Simulation summary

r²SCAN+rVV10 predicts that glassy silicon aluminum zirconium oxynitride (Si0.56Al0.37Zr0.07O1.656N0.106) (remark: a learned potential made the glass) has an optical dielectric constant of 2.66 and a static dielectric constant of 6.58.